DFT results

formula, space group, case, theory, result
beta-SiC, -, "carbon vacancy, 3C polytype, charge +1, spin 1/2, about Cs symmetry, nucleus: Si with 4 C at 1.88 to 1.89 Å, 5.44 Å from the atom with the most spin, mean of 4 alike", r2SCAN on HSE06 geometries, site spin magnetisation (Voronoi-cell integration) 0.008 electrons
c-Si, -, "carbon interstitial neighboring a substitutional germanium atom, charge -1, spin 1/2, about Cs symmetry, nucleus: Si with 4 Si at 2.32 to 2.36 Å, 3.69 Å from the atom with the most spin, mean of 2 alike", PBEsol on HSE06 geometries, site spin magnetisation (Voronoi-cell integration) 0.025 electrons
monoclinic HfO2, P21/c, "Ti on Hf's site, charge -2, spin 1, about C1 symmetry, nucleus: Hf with 7 O at 2.04 to 2.28 Å, 3.38 Å from the atom with the most spin", r2SCAN on HSE06 geometries, site spin magnetisation (Voronoi-cell integration) 0.018 electrons
beta-Si₃N₄, -, "zinc atom occupying a silicon lattice site, charge -1, spin 1/2, about Cs symmetry, nucleus: Si with 4 N at 1.65 to 1.77 Å, 3.5 Å from the atom with the most spin, mean of 2 alike", HSE, site spin magnetisation (Voronoi-cell integration) 0.000 electrons; p-orbital spin population in the atom's PAW sphere -0.001 electrons; N_d↑ − N_d↓ in the atom's PAW sphere 0.001 electrons
α-quartz SiO₂, P3₂21, "nitrogen atom occupying an oxygen lattice site neighboring a nitrogen atom occupying an oxygen lattice site, charge +1, spin 1/2, about C1 symmetry, nucleus: Si with 3 O at 1.59 to 1.62 Å and 1 N at 1.87 Å, 1.87 Å from the atom with the most spin", PBEsol on HSE06 geometries, site spin magnetisation (Voronoi-cell integration) 0.010 electrons